DFT results

CsBF4 [#141] was studied in r2SCAN+rVV10, where its volumetric mass density equals 3.71 g/cm^3, its E_compound − E_competing phases equals -231 meV atom⁻¹ and its cohesive energy equals 5.07 eV per atom. When CsBF4 (barite type, Pnma) is measured, the density is 3.305 g/cm³.

KOH·2H2O [I4mm] was studied in hybrid DFT (HSE06), where its theoretical band gap equals 6.75 eV.

Within DFT (PBE), Ti9O [#8] is found to have a volumetric mass density of 4.64 g/cm^3, a cohesive energy of 5.61 eV per atom and a N(E_F) of 0.96 per eV per atom.

Within r2SCAN+U, LiCoVO4 [Imma] (element: Li) is found to have an average lithium binding energy E_b of 4.36 eV per atom, an average voltage for full Li extraction of 4.36 V, an E_hull of the fully Li-depleted phase (that phase excluded from the hull) of 80 meV atom⁻¹, a voltage averaged over the extraction of all lithium of 4.36 V and an energy above hull after full Li removal of 80 meV atom⁻¹.

Within r2SCAN+rVV10, K2TaCl6 [#139] is found to have a volumetric mass density of 3.32 g/cm^3, an E_compound − E_competing phases of 7 meV atom⁻¹ and a cohesive energy of 3.96 eV per atom. Experiment gives K2TaCl6 (phase not stated) a density of 3.017 g/cm³.

Mg2AsN3 [#9] was studied in r2SCAN with spin-orbit coupling, where its VB-edge spin splitting Δ_v from r2SCAN equals 0.000 meV, its r2SCAN Rashba coefficient α_R at the valence band maximum equals 0.01 eV Å, its r2SCAN spin splitting at the conduction band minimum equals 0.000 meV, its Rashba parameter at the conduction band minimum (r2SCAN) equals 0.03 eV Å and its valley splitting energy at the top of the valence band with the r2SCAN meta-GGA equals 0.000 meV.

(SOCl2)2(Cl2) [#13] was studied in r2SCAN+D3, where its theoretical minimum vertical gap between the valence and conduction bands equals 3.07 eV.

Within hybrid DFT (HSE06), Rb2CuF5 [#123] is found to have a total magnetic moment per atom of 0.00 Bohr magnetons per atom.

Within DFT (r2SCAN), ScTiCo2 [#225] is found to have a volumetric mass density of 6.10 g/cm^3, an E_compound − E_competing phases of 33 meV atom⁻¹, a cohesive energy of 4.88 eV per atom and a N(E_F) of 0.36 per eV per atom.

Within DFT (r2SCAN), LaMnGe2 [#119] is found to have a volumetric mass density of 6.61 g/cm^3, an E_compound − E_competing phases of 9 meV atom⁻¹, a cohesive energy of 4.41 eV per atom and a N(E_F) of 0.44 per eV per atom.

TaMnBe [#63] (double counting: fixed, kelvin: 600) was studied in PBEsol+DMFT at 600 K with a fixed double counting, paramagnetic, where its DMFT bandgap E_g in the PM phase equals 0.0 eV, its DMFT mass renormalization equals 1.3, its Sommerfeld coefficient γ per formula unit from DMFT equals 6.4 mJ/(mol K²), its maximum single-axis long-lived local moment of the paramagnetic phase from DMFT equals 0.4 μ_B and its largest instantaneous local magnetic moment along one axis from DMFT equals 2.05 μ_B.

Within DFT (r2SCAN), Ti3BC [#166] is found to have a K_0 of 151 GPa.